DFT results

(001)-oriented Au2GeSb surface (Pmmn), slab thickness = 14.8 Å
functional: r2SCAN+SOC
vacuum work function: 4.68 eV

(010)-oriented ZrTa2C3 surface (C2/c), slab thickness = 4.8 Å
functional: PBEsol
vacuum work function: 3.56 eV